{"compound": "elemental silicon", "system": "O–Al complex (O_i–Al_Si), charge 0, spin 1/2, about Cs symmetry, nucleus: Si with 4 Si at 2.35 to 2.36 Å, 5.74 Å from the atom with the most spin", "method": "PBEsol on HSE06 geometries", "remark": "this charge is never the stable one; probably depends on the cell's size; sensitive to the k-mesh; the isotropic part lacks core polarization", "²⁹Si a_iso [MHz]": -6.06, "²⁹Si anisotropic hyperfine parameter b (with A∥ = a + 2b) [MHz]": -1.40}